Simulation summary

formula, symmetry, case, functional, result
tetragonal Co4Ga3Ge(110) surface, No. 123, 4.0 Å slab, HSE12, magnetic moment 0.8 μB per atom
CaMgC3, Pmn21, -, DFT (PBEsol), bulk modulus 75 GPa
Hf3Zr2S2Se8, Cm, "sheet, 2 layers", r²SCAN+rVV10, theoretical band gap 0.9 eV
ScHfN2, R-3m, -, DFT (PBEsol), elastic constant C13 131.1 GPa; elastic constant C33 464.7 GPa; elastic constant C44 192.9 GPa; Poisson's ratio (Hill average) 0.199; longitudinal speed of sound in a polycrystal 7.278 km/s; transverse speed of sound in a polycrystal 4.464 km/s
Ti4Al5, I4/mmm, -, HISS, theoretical band gap 0.0 eV
tetragonal Au5Cu(110) surface, No. 123, 4.0 Å slab, AM05, work function 5.2 eV
monoclinic Cd3Zn2Te5, No. 8, -, PET-MAD-S 1.6 (machine-learned potential), formation energy -0.6 eV per atom
tetragonal LaRuNAs(100) surface, No. 129, 8.1 Å slab, DFT (PBEsol), surface energy 1.4 J/m²
Y2Pt6Al, -, "(001) surface slab, film thickness ~12 Å, plane indexed on the ordered lattice", hybrid DFT (HSE06), theoretical band gap 0.0 eV
monoclinic Pb3Ti2SnO9, No. 8, -, DFT (r2SCAN), volume 13 Å³ per atom
Ba2MgF6, -, "(100) surface slab, thickness t ≈ 8 Å (ordered-cell indices), Br substitution at the outermost F sites", N12, ionization energy 6.3 eV
trigonal In5AlSb6, No. 156, "neutral interstitial lithium, cell size N_atoms = 36", PBE0, theoretical widest gap near the Fermi level 0.577 eV; theoretical gap between filled and empty levels 0.000 eV